Computed values

Within HSE06 with spin-orbit coupling where it matters, at 300 K, BaPt2S3 (P41212) is found to have a density-of-states mass of the holes in HSE06 of 1.24 mₑ. Within HSE06 with spin-orbit coupling where it matters, at 300 K, tetragonal AlInSb2 (P-4m2) is found to have a density-of-states mass of the holes in HSE06 of 0.24 mₑ. Within HSE06 with spin-orbit coupling where it matters, at 300 K, spinel Sc2CdSe4 is found to have a density-of-states mass of the holes in HSE06 of 0.97 mₑ. hexagonal GaInS3 (P61) was studied in HSE06 with spin-orbit coupling where it matters, at 300 K, where its density-of-states mass of the holes in HSE06 equals 5.63 mₑ. Within HSE06 with spin-orbit coupling where it matters, at 300 K, AgMg2InS4 (Cm) is found to have a density-of-states mass of the holes in HSE06 of 2.78 mₑ. Within HSE06 with spin-orbit coupling where it matters, at 300 K, HfZr2N4 (Cmcm) is found to have a density-of-states mass of the holes in HSE06 of 1.05 mₑ. monoclinic CuPrS2 (P21/c) was studied in HSE06 with spin-orbit coupling where it matters, at 300 K (remark: without spin-orbit coupling), where its density-of-states mass of the holes in HSE06 equals 0.75 mₑ. Within HSE06 with spin-orbit coupling where it matters, at 300 K, rhombohedral SnPb4Te5 (R-3m) is found to have a density-of-states mass of the holes in HSE06 of 0.13 mₑ. tetragonal AlIn2Sb3 (I-4m2) was studied in HSE06 with spin-orbit coupling where it matters, at 300 K, where its density-of-states mass of the holes in HSE06 equals 0.24 mₑ. tetragonal Ga2CuAsTe2 (I-4m2) was studied in HSE06 with spin-orbit coupling where it matters, at 300 K, where its density-of-states mass of the holes in HSE06 equals 0.28 mₑ. tetragonal Al2SiTe (I-42d) was studied in HSE06 with spin-orbit coupling where it matters, at 300 K, where its density-of-states mass of the holes in HSE06 equals 0.44 mₑ. Within HSE06 with spin-orbit coupling where it matters, at 300 K, Al2GeSe (I-42d) is found to have a density-of-states mass of the holes in HSE06 of 2.15 mₑ. rhombohedral AlCdSbSe (R3m) was studied in HSE06 with spin-orbit coupling where it matters, at 300 K, where its density-of-states mass of the holes in HSE06 equals 0.37 mₑ. monoclinic In2Ag2Te3S (C2) was studied in HSE06 with spin-orbit coupling where it matters, at 300 K, where its density-of-states mass of the holes in HSE06 equals 0.45 mₑ. Within HSE06 with spin-orbit coupling where it matters, at 300 K, monoclinic Zn2Si2AsP3 (C2) is found to have a density-of-states mass of the holes in HSE06 of 0.46 mₑ. Within HSE06 with spin-orbit coupling where it matters, at 300 K, Cu2CdSnTe2S2 (C2) (carriers: holes) is found to have a density-of-states mass of the holes in HSE06 of 0.80 mₑ.